Computed values

A15 niobium-germanium in Pm-3n, dilute Ga dopant
functional: r²SCAN
solution energy of Ga on the Ge site: -1.09 eV
solution energy of Ga on the Ge site at saturation: 0.05 eV
change in supercell volume on replacing one germanium atom with gallium: 0.7 Å³